DFT results

## NiCl₂ (101̄4) surface, reaction Ni(PEt3)2* + 2 Cl* → Ni vacancy + NiCl2(PEt3)2(g) at a top Ni atom (originally bonded to 5 Cl), 1.44 nm² supercell
rev-vdW-DF2//r2SCAN+rVV10 results
remark: not checked against measurements; another spin state is close in energy; its electronic state is in doubt
desorption energy (E_des) of the etch product: 1.83 eV